Calculated properties

Calculations on Mn3Al5 (I4/mmm) with PBEsol yield a ħω_p (majority spin) of 1.8 eV, a majority-spin density of states at the Fermi level of 0.11 per eV per atom, a λep for majority-spin carriers of 0.11, a majority-spin transport electron-phonon coupling constant of 0.11, a minority-spin plasma energy of 2.2 eV and a Fermi-level DOS of minority-spin electrons of 0.20 per eV per atom.

Calculations on orthorhombic CuLa2Mg4Ni (Amm2) with r2SCAN yield a free-carrier plasma frequency of 3.0 eV, a r.m.s. band velocity at the Fermi level of 0.40 ×10⁶ m/s, a logarithmic average phonon frequency ω_log of 11 meV, a coupling-weighted RMS phonon energy of 15 meV, a product λ⟨ω²⟩ of electron-phonon coupling strength and mean-square phonon energy of 76 meV² and a phonon energy ħω where cumulative λ(ω) reaches λ/2 of 10 meV.